Simulation summary

At the r2SCAN meta-GGA level, La3Ru4Ga4 in I-43m shows a wavelength of the reflectance dip of 560 nm and a reflectivity at the dip wavelength of 44 %.
According to r2SCAN+rVV10 shifted to the HSE06 gap, ordered Rb0.2K0.8Br in I4/mmm has a photon energy at which the direct absorption coefficient reaches 1 μm⁻¹ of 5.64 eV, a calculated optical absorption onset relative to E_g of 0.01 eV, a photon energy at which the direct absorption coefficient reaches 10 μm⁻¹ of 6.38 eV, a linear absorption coefficient (direct transitions, 589 nm) of 0.00 per μm and a photovoltaic efficiency limit of a 0.5 μm film from direct optical transitions of 0.0 %.